| crystal | theory | remark | result |
|---|---|---|---|
| Fm-3m Au(111)/R-3c NdAlO3(11-20) contact | r²SCAN+rVV10 with HSE06 band edges | this method failed a lab check: a barrier's change between two metals on one substrate; 4f levels left out | electron barrier 2.32 eV; hole barrier 3.36 eV |
| Cd2SeTe(110)/Au interface | r²SCAN with HSE06 band edges | this method failed a lab check: a barrier's change between two contacts on one III–V crystal; this method failed a lab check: a barrier's change between two nitrides or other such compounds on Si or Ge | electron barrier 0.0968 eV; hole barrier 1.00 eV |
| Si0.6Al0.4N1.2/4H-SiC heterojunction | r²SCAN with hybrid band edges | a learned potential made the glass; this method failed a lab check: barrier for electrons | electron barrier 0.851 eV |
| Fm-3m HoTe(100)/Fm-3m NaBr(100) contact, coincidence cell 2 | r²SCAN+rVV10 with HSE06 band edges | this method failed a lab check: a barrier's change between two metals on one substrate; 4f levels left out | electron barrier 1.89 eV; hole barrier 3.44 eV |